Simulation summary

Nb2TaTi4 (P-1, no. 2) by r²SCAN => formation energy per atom 0.06 eV atom⁻¹